Relaxed structures from a DFT study of SiH2(NEt2)2 adsorbed on bare Ti(0001)

They can include metastable forms and reference structures, such as a clean host or a free molecule. Learned potentials proposed many of the starting structures, and made any amorphous part.

A slab (C8H22N2SiTi84, net moment 3.4 μB), relaxed in r2SCAN+rVV10 with the first 42 atoms held:
117
Lattice="13.4159 0 0 -6.7079 11.6185 0 0 0 31" pbc="T T F"
Ti 4.472 0 5
Ti 7.347 0.553 5
Ti 10.222 1.107 5
Ti -0.319 1.66 5
Ti 2.555 2.213 5
Ti 5.43 2.766 5
Ti 8.305 3.32 5
Ti -2.236 3.873 5
Ti 0.639 4.426 5
Ti 3.514 4.979 5
Ti 6.388 5.533 5
Ti 9.263 6.086 5
Ti -1.278 6.639 5
Ti 1.597 7.192 5
Ti 4.472 7.746 5
Ti 7.347 8.299 5
Ti -3.194 8.852 5
Ti -0.319 9.405 5
Ti 2.555 9.959 5
Ti 5.43 10.512 5
Ti -5.111 11.065 5
Ti 8.944 0 7.313
Ti 11.819 0.553 7.313
Ti 1.278 1.107 7.313
Ti 4.152 1.66 7.313
Ti 7.027 2.213 7.313
Ti 9.902 2.766 7.313
Ti -0.639 3.32 7.313
Ti 2.236 3.873 7.313
Ti 5.111 4.426 7.313
Ti 7.986 4.979 7.313
Ti -2.555 5.533 7.313
Ti 0.319 6.086 7.313
Ti 3.194 6.639 7.313
Ti 6.069 7.192 7.313
Ti -4.472 7.746 7.313
Ti -1.597 8.299 7.313
Ti 1.278 8.852 7.313
Ti 4.152 9.405 7.313
Ti 7.027 9.959 7.313
Ti -3.514 10.512 7.313
Ti -0.639 11.065 7.313
Ti 9.267 6.076 9.748
Ti 4.468 7.636 9.687
Ti -3.166 8.854 9.742
Ti 2.483 9.983 9.699
Ti 5.51 10.593 9.713
Ti 4.455 0.014 9.766
Ti 7.37 0.561 9.785
Ti 10.224 1.064 9.761
Ti -0.34 1.709 9.765
Ti 2.593 2.221 9.76
Ti 5.462 2.737 9.763
Ti 8.292 3.315 9.775
Ti -2.233 3.872 9.771
Ti 0.634 4.422 9.776
Ti 3.492 4.986 9.773
Ti 6.435 5.574 9.75
Ti -1.273 6.644 9.777
Ti 1.628 7.206 9.767
Ti 7.213 8.365 9.839
Ti -0.333 9.38 9.774
Ti -5.145 10.991 9.802
Ti 4.222 9.364 11.76
Ti 1.305 1.132 11.903
Ti 9.917 2.735 11.942
Ti 5.129 4.399 11.907
Ti 8.906 7.772 11.883
Ti -3.507 10.515 11.946
Ti -0.63 11.055 11.946
Ti 11.831 0.535 11.962
Ti 4.176 1.672 11.984
Ti 7.049 2.191 11.999
Ti -0.644 3.351 11.996
Ti 2.231 3.881 11.972
Ti 7.986 4.974 11.963
Ti -2.558 5.536 11.971
Ti 0.342 6.109 11.954
Ti 3.211 6.674 12.011
Ti -1.604 8.295 11.993
Ti 1.302 8.859 11.963
Ti 2.282 11.579 11.987
Ti 5.996 7.089 12.118
H 5.833 8.835 12.389
Ti 7.054 10.102 12.356
H 6.039 7.401 14
Si 5.102 8.701 14.105
H 3.594 6.585 14.407
H 1.268 0.48 14.525
N 6.539 9.773 14.584
H 5.431 11.546 14.594
H 7.878 8.177 14.773
H -4.872 9.729 15.233
C 6.192 11.07 15.227
C 7.651 9.099 15.314
C 0.656 0.394 15.434
C 3.472 6.987 15.431
H 3.046 10.775 15.369
N 4.226 8.227 15.548
H 2.395 7.171 15.55
H 1.809 9.551 15.638
H 0.285 1.39 15.68
C 2.638 10.084 16.111
H 1.316 0.068 16.24
H 4.998 5.666 16.186
H 5.712 10.9 16.195
H 3.358 4.998 16.273
C 3.953 5.907 16.389
C 3.71 9.111 16.59
C 7.368 8.769 16.773
H 6.485 8.134 16.86
H 2.239 10.668 16.943
H 4.536 9.659 17.048
H 8.222 8.233 17.191
H 3.873 6.236 17.427
H 3.302 8.481 17.388
H 7.215 9.665 17.377

A slab (C8H22N2SiTi84, net moment 5.3 μB), relaxed in r2SCAN+rVV10 with the first 42 atoms held:
117
Lattice="13.4159 0 0 -6.7079 11.6185 0 0 0 31" pbc="T T F"
Ti 4.472 0 5
Ti 7.347 0.553 5
Ti 10.222 1.107 5
Ti -0.319 1.66 5
Ti 2.555 2.213 5
Ti 5.43 2.766 5
Ti 8.305 3.32 5
Ti -2.236 3.873 5
Ti 0.639 4.426 5
Ti 3.514 4.979 5
Ti 6.388 5.533 5
Ti 9.263 6.086 5
Ti -1.278 6.639 5
Ti 1.597 7.192 5
Ti 4.472 7.746 5
Ti 7.347 8.299 5
Ti -3.194 8.852 5
Ti -0.319 9.405 5
Ti 2.555 9.959 5
Ti 5.43 10.512 5
Ti -5.111 11.065 5
Ti 8.944 0 7.313
Ti 11.819 0.553 7.313
Ti 1.278 1.107 7.313
Ti 4.152 1.66 7.313
Ti 7.027 2.213 7.313
Ti 9.902 2.766 7.313
Ti -0.639 3.32 7.313
Ti 2.236 3.873 7.313
Ti 5.111 4.426 7.313
Ti 7.986 4.979 7.313
Ti -2.555 5.533 7.313
Ti 0.319 6.086 7.313
Ti 3.194 6.639 7.313
Ti 6.069 7.192 7.313
Ti -4.472 7.746 7.313
Ti -1.597 8.299 7.313
Ti 1.278 8.852 7.313
Ti 4.152 9.405 7.313
Ti 7.027 9.959 7.313
Ti -3.514 10.512 7.313
Ti -0.639 11.065 7.313
Ti 10.173 1.093 9.702
Ti 2.581 2.193 9.748
Ti 11.257 3.736 9.66
Ti 9.128 6.121 9.678
Ti -1.192 6.737 9.654
Ti 4.488 0.002 9.772
Ti 7.371 0.546 9.778
Ti -0.283 1.721 9.761
Ti 5.421 2.76 9.756
Ti 8.395 3.417 9.789
Ti 0.542 4.439 9.809
Ti 3.537 5 9.764
Ti 6.441 5.474 9.804
Ti 1.607 7.142 9.794
Ti 4.454 7.731 9.78
Ti 7.34 8.351 9.763
Ti -3.185 8.801 9.76
Ti -0.353 9.427 9.796
Ti 2.549 9.969 9.791
Ti 5.442 10.521 9.771
Ti -5.13 11.069 9.782
Ti -2.546 5.475 11.577
Ti 7.071 2.267 11.903
Ti 2.204 3.878 11.891
Ti 6.089 7.172 11.927
Ti -3.497 10.487 11.93
Ti 8.996 0.047 12.016
Ti 11.811 0.627 11.95
Ti 1.236 1.127 11.98
Ti 4.16 1.653 11.977
Ti 9.994 2.798 11.984
Ti 5.122 4.425 11.969
Ti 0.189 6.052 12.025
Ti 3.172 6.628 11.998
Ti 8.949 7.707 11.957
Ti -1.638 8.238 12.013
Ti 1.252 8.838 11.955
Ti 4.156 9.406 11.968
Ti 7.019 9.957 11.998
Ti -0.617 11.084 11.995
Ti 8.077 5.003 12.162
Ti -0.644 3.348 12.405
H 10.273 1.154 13.037
H -0.309 1.534 13.083
Si -2.318 4.869 13.89
H 8.404 4.151 14.24
H 8.237 5.954 14.257
H 1.763 3.379 14.523
H 0.405 5.564 14.55
N -0.915 3.936 14.63
C 8.553 5.056 14.872
H 11.275 2.288 15.005
H -2.968 7.841 15.095
C 0.2 4.714 15.218
N 9.956 5.098 15.217
H -0.455 2.018 15.365
C 1.475 3.921 15.435
C -1.263 2.749 15.463
H 2.293 4.594 15.699
H 6.581 4.786 15.66
H 8.864 7.624 15.84
C 7.593 4.931 16.042
C -3.479 7.491 15.997
H 1.371 3.182 16.231
H -0.109 5.16 16.172
C -3.119 6.039 16.291
H -2.043 5.963 16.464
H 7.857 4.072 16.661
H 7.588 5.824 16.67
H -3.183 8.133 16.829
C -1.542 3.013 16.935
H 11.016 3.67 17.064
H 9.818 5.719 17.225
H 11.647 2.061 17.42
H -0.685 3.444 17.456

A slab (C8H22N2SiTi84, net moment 5.5 μB), relaxed in r2SCAN+rVV10 with the first 42 atoms held:
117
Lattice="13.4159 0 0 -6.7079 11.6185 0 0 0 31" pbc="T T F"
Ti 4.472 0 5
Ti 7.347 0.553 5
Ti 10.222 1.107 5
Ti -0.319 1.66 5
Ti 2.555 2.213 5
Ti 5.43 2.766 5
Ti 8.305 3.32 5
Ti -2.236 3.873 5
Ti 0.639 4.426 5
Ti 3.514 4.979 5
Ti 6.388 5.533 5
Ti 9.263 6.086 5
Ti -1.278 6.639 5
Ti 1.597 7.192 5
Ti 4.472 7.746 5
Ti 7.347 8.299 5
Ti -3.194 8.852 5
Ti -0.319 9.405 5
Ti 2.555 9.959 5
Ti 5.43 10.512 5
Ti -5.111 11.065 5
Ti 8.944 0 7.313
Ti 11.819 0.553 7.313
Ti 1.278 1.107 7.313
Ti 4.152 1.66 7.313
Ti 7.027 2.213 7.313
Ti 9.902 2.766 7.313
Ti -0.639 3.32 7.313
Ti 2.236 3.873 7.313
Ti 5.111 4.426 7.313
Ti 7.986 4.979 7.313
Ti -2.555 5.533 7.313
Ti 0.319 6.086 7.313
Ti 3.194 6.639 7.313
Ti 6.069 7.192 7.313
Ti -4.472 7.746 7.313
Ti -1.597 8.299 7.313
Ti 1.278 8.852 7.313
Ti 4.152 9.405 7.313
Ti 7.027 9.959 7.313
Ti -3.514 10.512 7.313
Ti -0.639 11.065 7.313
Ti 10.226 0.999 9.721
Ti 8.185 3.364 9.709
Ti -2.155 3.909 9.685
Ti -1.291 6.622 9.729
Ti -3.212 8.837 9.725
Ti -2.23 11.603 9.744
Ti 7.457 0.631 9.838
Ti -0.347 1.673 9.768
Ti 2.59 2.217 9.783
Ti 5.481 2.683 9.798
Ti 0.677 4.4 9.789
Ti 3.498 4.967 9.77
Ti 6.422 5.579 9.762
Ti 9.287 6.015 9.774
Ti 1.621 7.232 9.759
Ti 4.468 7.72 9.76
Ti 7.323 8.31 9.769
Ti -0.312 9.386 9.765
Ti 2.493 10.025 9.794
Ti 5.481 10.53 9.754
Ti -5.108 11.06 9.765
Ti 9.853 2.799 11.73
Ti 1.259 1.111 11.939
Ti 5.143 4.401 11.903
Ti 0.322 6.117 11.911
Ti 8.934 7.716 11.916
Ti -1.629 8.269 11.893
Ti 4.147 9.411 11.875
Ti -3.492 10.493 11.931
Ti 11.757 0.589 11.981
Ti 4.193 1.62 12.004
Ti -0.662 3.318 11.98
Ti 2.247 3.85 12.005
Ti 8.015 4.937 12.017
Ti -2.538 5.491 11.974
Ti 3.19 6.619 11.972
Ti 6.067 7.193 11.981
Ti 1.303 8.869 12.007
Ti 7.036 9.967 11.984
Ti -0.589 11.11 11.957
Ti 7.07 2.2 12.232
Ti 2.25 11.59 12.316
H 9.645 4.304 12.895
H 5.721 1.039 13.077
C 0.628 10.278 13.757
H -0.483 10.263 13.902
Si 9.073 2.059 14.047
H 0.892 9.229 14.04
H 7.478 2.202 14.156
N 9.103 0.284 14.495
H -2.312 4.035 14.499
H 11.172 0.321 14.75
H 3.749 10.341 14.909
C 1.161 11.194 14.882
H 7.094 0.307 15.116
C 3.609 11.397 15.175
N 9.549 3 15.417
C 10.72 3.856 15.511
H 7.066 4.249 15.518
H 1.35 10.614 15.788
H -1.201 2.347 15.909
H 10.427 4.839 15.903
H 8.262 5.262 16.334
C -1.569 3.274 16.355
H -0.734 3.978 16.409
C 7.69 4.336 16.412
C 8.611 3.127 16.534
H 8.01 2.214 16.597
C 3.616 11.563 16.688
H 10.199 0.991 16.961
H 4.574 11.216 17.082
H 2.833 10.978 17.172
H 7.034 4.417 17.282
H 11.523 3.058 17.375
H 9.177 3.18 17.473

A slab (C8H22N2SiTi84, net moment 7.4 μB), relaxed in r2SCAN+rVV10 with the first 42 atoms held:
117
Lattice="13.4159 0 0 -6.7079 11.6185 0 0 0 31" pbc="T T F"
Ti 4.472 0 5
Ti 7.347 0.553 5
Ti 10.222 1.107 5
Ti -0.319 1.66 5
Ti 2.555 2.213 5
Ti 5.43 2.766 5
Ti 8.305 3.32 5
Ti -2.236 3.873 5
Ti 0.639 4.426 5
Ti 3.514 4.979 5
Ti 6.388 5.533 5
Ti 9.263 6.086 5
Ti -1.278 6.639 5
Ti 1.597 7.192 5
Ti 4.472 7.746 5
Ti 7.347 8.299 5
Ti -3.194 8.852 5
Ti -0.319 9.405 5
Ti 2.555 9.959 5
Ti 5.43 10.512 5
Ti -5.111 11.065 5
Ti 8.944 0 7.313
Ti 11.819 0.553 7.313
Ti 1.278 1.107 7.313
Ti 4.152 1.66 7.313
Ti 7.027 2.213 7.313
Ti 9.902 2.766 7.313
Ti -0.639 3.32 7.313
Ti 2.236 3.873 7.313
Ti 5.111 4.426 7.313
Ti 7.986 4.979 7.313
Ti -2.555 5.533 7.313
Ti 0.319 6.086 7.313
Ti 3.194 6.639 7.313
Ti 6.069 7.192 7.313
Ti -4.472 7.746 7.313
Ti -1.597 8.299 7.313
Ti 1.278 8.852 7.313
Ti 4.152 9.405 7.313
Ti 7.027 9.959 7.313
Ti -3.514 10.512 7.313
Ti -0.639 11.065 7.313
Ti -0.317 1.676 9.747
Ti 5.414 2.752 9.731
Ti 8.31 3.355 9.724
Ti 3.487 4.961 9.739
Ti -1.28 6.66 9.735
Ti 4.492 7.734 9.737
Ti 7.385 0.522 9.781
Ti 10.183 1.097 9.797
Ti 2.569 2.197 9.763
Ti -2.189 3.85 9.761
Ti 0.617 4.399 9.782
Ti 6.368 5.523 9.77
Ti 9.25 6.08 9.755
Ti 1.613 7.234 9.788
Ti 7.357 8.278 9.76
Ti -3.175 8.841 9.781
Ti -0.309 9.399 9.778
Ti 2.562 10.005 9.768
Ti 5.451 10.516 9.769
Ti -5.086 11.043 9.761
Ti -2.204 11.613 9.774
Ti 1.258 1.082 11.924
Ti 7.033 2.234 11.893
Ti 5.085 4.396 11.933
Ti -2.541 5.546 11.909
Ti 0.306 6.082 11.931
Ti 3.215 6.592 11.932
Ti 11.816 0.616 11.979
Ti 4.152 1.649 11.964
Ti 9.87 2.812 11.953
Ti -0.66 3.267 12.042
Ti 2.215 3.852 11.958
Ti 7.971 4.999 11.96
Ti 6.076 7.193 11.962
Ti -4.457 7.751 11.963
Ti -1.544 8.3 11.972
Ti 1.351 8.957 12.037
Ti 4.119 9.341 11.983
Ti 7.03 9.935 11.953
Ti -3.483 10.517 11.97
Ti -0.612 11.072 12.002
Ti 8.923 0.075 12.182
H 8.543 1.835 12.938
H 2.903 8.191 12.936
C 11.349 2.076 13.699
H 5.111 11.504 13.861
H 10.459 2.666 14.012
H 4.276 9.559 13.968
Si 2.761 10.056 14.081
H -1.235 2.607 14.201
N 9.813 0.201 14.362
C 11.19 0.694 14.36
H 4.08 7.164 14.999
H 8.855 1.923 15.128
H 0.261 7.303 15.117
H 7.952 0.437 15.248
H 0.254 9.8 15.205
H 11.63 0.684 15.365
C 8.953 0.86 15.373
N 2.223 9.222 15.485
H 2.686 6.511 15.863
C 0.836 9.222 15.932
C 3.564 7.15 15.964
C 0.211 7.841 16.07
H -0.84 7.933 16.355
C 3.181 8.566 16.379
H 4.094 9.172 16.44
H 4.24 6.703 16.697
C 9.423 0.693 16.81
H 0.713 7.24 16.83
H 0.76 9.752 16.895
H 10.355 1.225 17.006
H 2.855 11.259 17.058
H 2.752 8.56 17.389
H 8.67 1.107 17.484

A slab (C8H22N2SiTi84, net moment 12 μB), relaxed in rev-vdW-DF2 with the first 42 atoms held:
117
Lattice="13.3675 0 0 -6.6838 11.5766 0 0 0 30.8884" pbc="T T F"
Ti 4.456 0 4.982
Ti 7.321 0.551 4.982
Ti 10.185 1.103 4.982
Ti -0.318 1.654 4.982
Ti 2.546 2.205 4.982
Ti 5.41 2.756 4.982
Ti 8.275 3.308 4.982
Ti -2.228 3.859 4.982
Ti 0.637 4.41 4.982
Ti 3.501 4.961 4.982
Ti 6.365 5.513 4.982
Ti 9.23 6.064 4.982
Ti -1.273 6.615 4.982
Ti 1.591 7.166 4.982
Ti 4.456 7.718 4.982
Ti 7.321 8.269 4.982
Ti -3.183 8.82 4.982
Ti -0.318 9.371 4.982
Ti 2.546 9.923 4.982
Ti 5.411 10.474 4.982
Ti -5.093 11.025 4.982
Ti 8.912 0 7.287
Ti 11.777 0.551 7.287
Ti 1.273 1.103 7.287
Ti 4.137 1.654 7.287
Ti 7.002 2.205 7.287
Ti 9.866 2.756 7.287
Ti -0.637 3.308 7.287
Ti 2.228 3.859 7.287
Ti 5.093 4.41 7.287
Ti 7.957 4.961 7.287
Ti -2.546 5.513 7.287
Ti 0.318 6.064 7.287
Ti 3.183 6.615 7.287
Ti 6.047 7.166 7.287
Ti -4.456 7.718 7.287
Ti -1.591 8.269 7.287
Ti 1.273 8.82 7.287
Ti 4.137 9.371 7.287
Ti 7.002 9.923 7.287
Ti -3.501 10.474 7.287
Ti -0.637 11.025 7.287
Ti 4.388 0.026 9.628
Ti -2.144 3.899 9.643
Ti 1.66 7.145 9.628
Ti 7.446 0.631 9.725
Ti 10.179 0.989 9.674
Ti -0.386 1.694 9.67
Ti 2.587 2.238 9.672
Ti 5.439 2.634 9.712
Ti 8.154 3.357 9.659
Ti 0.648 4.346 9.657
Ti 3.466 4.965 9.687
Ti 6.405 5.561 9.675
Ti 9.216 5.983 9.697
Ti -1.275 6.665 9.665
Ti 4.426 7.677 9.682
Ti 7.299 8.307 9.691
Ti -3.135 8.794 9.676
Ti -0.353 9.307 9.668
Ti 2.488 10.004 9.682
Ti 5.476 10.481 9.666
Ti -5.122 10.989 9.664
Ti 9.793 2.762 11.713
Ti 1.249 1.104 11.775
Ti 5.122 4.385 11.768
Ti -2.532 5.519 11.839
Ti 0.356 6.068 11.763
Ti 6.042 7.183 11.847
Ti 8.917 7.706 11.795
Ti 1.327 8.786 11.803
Ti 4.129 9.403 11.758
Ti -3.502 10.468 11.796
Ti -0.624 11.096 11.765
Ti 11.739 0.56 11.854
Ti 4.126 1.614 11.896
Ti -0.627 3.321 11.881
Ti 2.214 3.849 11.87
Ti 7.952 4.919 11.937
Ti 3.192 6.597 11.902
Ti -1.602 8.269 11.925
Ti 7.009 9.936 11.908
Ti 7.011 2.175 12.114
Ti 2.254 11.489 12.263
H 9.621 4.354 12.817
H 5.665 1.01 12.951
C 0.549 10.142 13.474
H -0.613 10.17 13.532
H 0.721 9.042 13.724
Si 8.888 1.951 14.013
H 7.303 2.122 14.085
N 8.931 0.144 14.428
H 11.077 3.701 14.437
C 1.009 10.956 14.713
H 10.988 0.24 14.821
H 3.627 10.185 14.901
H 6.887 0.072 15.002
C 3.436 11.237 15.183
N 9.404 2.881 15.384
H 7.024 4.358 15.363
C 10.638 3.66 15.451
H 1.193 10.283 15.565
H 10.406 4.709 15.718
H 12.022 2.102 16.082
H 8.293 5.3 16.181
C 7.637 4.422 16.275
C -1.683 3.097 16.411
H -0.804 3.76 16.441
H 7.757 2.278 16.543
C 8.446 3.138 16.467
C 3.324 11.366 16.7
H 9.837 0.833 16.994
H 6.965 4.592 17.13
H 2.514 10.747 17.111
H 4.263 11.025 17.161
H 11.298 3.007 17.438
H 8.989 3.174 17.43

A slab (C8H22N2SiTi84), relaxed in vdW-DF2 with the first 42 atoms held:
117
Lattice="13.6305 0 0 -6.8152 11.8044 0 0 0 31.496" pbc="T T F"
Ti 4.544 0 5.08
Ti 7.465 0.562 5.08
Ti 10.386 1.125 5.08
Ti -0.324 1.687 5.08
Ti 2.596 2.248 5.08
Ti 5.517 2.81 5.08
Ti 8.438 3.373 5.08
Ti -2.272 3.935 5.08
Ti 0.649 4.497 5.08
Ti 3.57 5.059 5.08
Ti 6.49 5.622 5.08
Ti 9.411 6.183 5.08
Ti -1.298 6.745 5.08
Ti 1.623 7.307 5.08
Ti 4.544 7.87 5.08
Ti 7.465 8.432 5.08
Ti -3.245 8.994 5.08
Ti -0.324 9.556 5.08
Ti 2.596 10.118 5.08
Ti 5.517 10.68 5.08
Ti -5.193 11.242 5.08
Ti 9.087 0 7.43
Ti 12.008 0.562 7.43
Ti 1.298 1.125 7.43
Ti 4.218 1.687 7.43
Ti 7.139 2.248 7.43
Ti 10.06 2.81 7.43
Ti -0.649 3.373 7.43
Ti 2.272 3.935 7.43
Ti 5.193 4.497 7.43
Ti 8.114 5.059 7.43
Ti -2.596 5.622 7.43
Ti 0.324 6.183 7.43
Ti 3.245 6.745 7.43
Ti 6.166 7.307 7.43
Ti -4.544 7.87 7.43
Ti -1.623 8.432 7.43
Ti 1.298 8.994 7.43
Ti 4.218 9.556 7.43
Ti 7.139 10.118 7.43
Ti -3.57 10.68 7.43
Ti -0.649 11.242 7.43
Ti 4.516 0.01 9.833
Ti -2.224 3.942 9.84
Ti 0.672 4.472 9.843
Ti 6.523 5.668 9.849
Ti -1.286 6.749 9.828
Ti 1.674 7.333 9.835
Ti -3.229 8.975 9.843
Ti 5.567 10.682 9.842
Ti 10.379 1.038 9.876
Ti -0.341 1.719 9.851
Ti 2.627 2.269 9.857
Ti 5.551 2.713 9.901
Ti 8.342 3.402 9.876
Ti 3.541 5.062 9.873
Ti 9.42 6.139 9.882
Ti 4.537 7.837 9.864
Ti 7.45 8.458 9.873
Ti -0.347 9.506 9.873
Ti 2.537 10.197 9.886
Ti -5.217 11.237 9.854
Ti 7.579 0.623 9.99
Ti 1.295 1.133 12.042
Ti 9.987 2.804 12.025
Ti 5.23 4.491 12.005
Ti 0.366 6.205 12.003
Ti 9.08 7.873 12.04
Ti 4.216 9.584 11.992
Ti -3.579 10.664 12.018
Ti 12.009 0.573 12.057
Ti 4.211 1.639 12.108
Ti -0.621 3.394 12.075
Ti 2.268 3.92 12.088
Ti 8.113 5.051 12.127
Ti -2.571 5.609 12.061
Ti 3.248 6.743 12.103
Ti 6.165 7.317 12.08
Ti -1.671 8.383 12.076
Ti 1.34 9.009 12.087
Ti 7.143 10.127 12.107
Ti -0.652 11.26 12.073
Ti 7.103 2.264 12.356
Ti 2.4 11.765 12.503
H 9.788 4.497 13.048
H 5.751 1.042 13.18
C 0.517 10.331 13.896
H -0.602 10.275 13.999
H 0.826 9.289 14.147
Si 9.012 2.023 14.376
H 7.447 2.16 14.38
N 9.072 0.188 14.749
H 11.095 3.924 14.888
C 0.989 11.245 15.068
H 11.139 0.244 15.172
H 7.013 0.158 15.288
H 3.623 10.442 15.256
C 3.453 11.49 15.527
N 9.45 2.967 15.779
C 10.673 3.795 15.888
H 6.982 4.332 15.879
H 1.143 10.649 15.97
H 10.403 4.8 16.236
H 12.127 2.253 16.412
H 8.204 5.291 16.725
C 11.763 3.205 16.806
C 7.599 4.382 16.779
H 7.849 2.237 16.945
C 8.487 3.125 16.9
H -1.019 3.894 16.863
C 3.355 11.614 17.061
H 10.005 0.841 17.365
H 2.557 10.995 17.475
H 4.295 11.272 17.5
H 6.938 4.467 17.647
H 11.396 3.039 17.821
H 9.039 3.152 17.848
